First-principles data

- BeBrCl in Ima2, +1% uniaxial strain along [001]: GLLB-SC theoretical smallest direct gap 9.400 eV
- linzhiite (FeSi2), -0.75% uniaxial strain along [100]: PBE (remark: without LO-TO splitting) highest zone-center phonon 541 cm-1